Computed values

Crystal  Space group  System  Theory  Remark  Result
hydroxylated monoclinic HfO2(-111), with 2.3 terminal OH and 2.3 bridging OH per nm²  -  band of the O-H stretch of hydrogen-bonded OH bonded to two Hf (the higher in wavenumber of 2 such; one mode per cell) at the reacting site after the step O-H* + SiCl4 → O-SiCl3* + HCl, 1.3 nm² cell  rev-vdW-DF2  such values missed their lab check in r2SCAN+rVV10; the product may have lower forms  harmonic normal-mode frequency 3257 cm⁻¹
amorphous SiO2 with 4.1 OH per nm²  -  band of the bend of OH bonded to Si (mixed with the Si-O stretch of OH bonded to Si; one mode per cell) at the reacting site after the step O-H* + (O)2Hf(NEtMe)2* → (O)3Hf(NEtMe)* + HNEtMe (earlier: Hf(NEtMe)4 binds at O-H and loses NEtMe as HNEtMe, then the grafted group loses NEtMe as HNEtMe to another O-H), 1.5 nm² cell  PBEsol  such values missed their lab check in r2SCAN+rVV10; one small patch, and a learned potential made the glass; the product may have lower forms  harmonic normal-mode frequency 902 cm⁻¹
β-Si3N4(10-10) with 4.5 NH2 and 4.5 NH per nm²  -  band of the bend of NH bonded to Hf and Si (one mode per cell) at the reacting site after the step N-H* + Hf(NMe2)4 → N-Hf(NMe2)3* + HNMe2, 1.3 nm² cell  rev-vdW-DF2  such values missed their lab check in r2SCAN+rVV10; the product may have lower forms  harmonic normal-mode frequency 990 cm⁻¹
Si(100)-(2×1)-H phase with all dimers doubly occupied as H–Si–Si–H  -  band of the bend of SiH bonded to three Si (6 modes per cell) at the reacting site after the step Si-H* + Hf(OMe)4 → Si-Hf(OMe)3* + MeOH, 1.2 nm² cell  rev-vdW-DF2  the product may have lower forms  ω_harm (intensity-weighted mean) 597 cm⁻¹
a-InGaZnO₄ surface at a coverage of 6.9 OH/nm²  -  band of the rock of CH3 bonded to Si (the 2nd highest in wavenumber of 3 such; one mode per cell) at the reacting site before the step O-H* + O-SiMe2(NMe2)* → (O)2SiMe2* + HNMe2 (earlier: SiMe2(NMe2)2 binds at O-H and loses NMe2 as HNMe2), 1.2 nm² cell  rev-vdW-DF2  such values missed their lab check in r2SCAN+rVV10; one small patch, and a learned potential made the glass  harmonic normal-mode frequency 728 cm⁻¹
GaAs (gallium arsenide)  -  complex formed by hydrogen at an interstitial site and zinc on the gallium site, charge 0, C3v symmetry, local vibrational mode: the 2nd highest of 2, a bend or wag of H across its bonds to As and Zn, 2-fold degenerate  PBEsol at r2SCAN's lattice  -  harmonic vibrational frequency (64-site supercell, single k-point) 374 cm⁻¹
hydroxyl-covered (0001) face of alpha-Al₂O₃ with 15.3 bridged OH groups/nm²  -  band of the twist of CH2 bonded to C and Ru (mixed with the rock of CH3 bonded to C; rock of CH2 bonded to C and Ru; one mode per cell) at the reacting site after the step Ru(dmbd)(CO)3 → Ru(dmbd)(CO)2* + CO (dmbd = 2,3-dimethylbutadiene), 1.4 nm² cell  r2SCAN+rVV10  such values missed their lab check in r2SCAN+rVV10; the product may have lower forms  harmonic normal-mode frequency 1035 cm⁻¹
4H-SiC(0001), with one OH on each top Si atom  -  band of the bend of OH bonded to Si (the lower in wavenumber of 2 such; 10 modes per cell) at the reacting site before the step O-H* + HfCl4 → O-HfCl3* + HCl, 1.0 nm² cell  rev-vdW-DF2  an idealized termination  ω_harm (intensity-weighted mean) 988 cm⁻¹
Ge (germanium)  -  complex formed by hydrogen at an interstitial site and sulfur at a substitutional site, at the measured lattice, charge +1, C3v symmetry, local vibrational mode: the highest of 3, mainly a stretch of Ge-H  HSE06  the cell may be too small  harmonic vibrational frequency (64-site supercell, single k-point) 2158 cm⁻¹
Ru(0001), with a quarter layer of O in hcp hollows (2×2)  -  band of the bend of CH bonded to two C and Ru (mixed with the C-C stretch of CH bonded to two C and Ru; the highest in wavenumber of 5 such; 3 modes per cell) at the reacting site after the step RuCp2 → C10H9Ru* + H* (RuCp2 dissociates at a C-H bond of a ring), 1.0 nm² cell  r2SCAN+rVV10  such values missed their lab check in r2SCAN+rVV10; the product may have lower forms  ω_harm (intensity-weighted mean) 1429 cm⁻¹; harmonic wavenumber after deuteration (H → D) 1320 cm⁻¹
wurtzite AlN  P63mc  B on Al's site next to a vacancy of N, charge +2, Cs symmetry, local vibrational mode: the 2nd highest of 2  PBEsol at r2SCAN's lattice  -  mode frequency (harmonic) 968 cm⁻¹
adsorbate-free Mo(110)  -  band of the symmetric C-H stretch of CH3 bonded to Si (one mode per cell) at the reacting site before the step F* + SiMe3* → SiMe3F (earlier: SiMe3F dissociates at its bond to F), 1.1 nm² cell  PBEsol  such values missed their lab check in r2SCAN+rVV10  harmonic normal-mode frequency 2934 cm⁻¹
bare TiN(100) surface  -  band of the Ti-N stretch of N bonded to Hf and five Ti (mixed with the motion of the slab's own bonds; one mode per cell) at the reacting site after the step HfCl4 → HfCl3* + Cl*, 1.2 nm² cell  r2SCAN+rVV10  such values missed their lab check in r2SCAN+rVV10; the product may have lower forms  harmonic normal-mode frequency 485 cm⁻¹
A-type lanthanum oxide  -  complex formed by zirconium on the lanthanum site and aluminum on the lanthanum site, charge +1, C1 but nearly Cs symmetry, local vibrational mode: the 3rd highest of 4 found about its light atoms  r2SCAN  its lab check passed, but had no case like this  mode frequency (harmonic) 651 cm⁻¹; harmonic wavenumber after ¹⁶O → ¹⁸O isotopic substitution of one oxygen atom 1.81 Å from the defect's aluminum 643 cm⁻¹
(101̄0) face of GaN whose topmost Ga atoms each carry one NH₂ and whose topmost N atoms each carry one H  -  loss peak (mostly the scissor of NH2 bonded to Ga) in the infrared difference spectrum (after less before, reacting groups only, field normal to the surface, 20 cm-1 line width) of the step N-H* + SiMe3(NMe2) → N-SiMe3* + HNMe2, 1.0 nm² cell  r2SCAN+rVV10  the product may have lower forms  harmonic normal-mode frequency 1563 cm⁻¹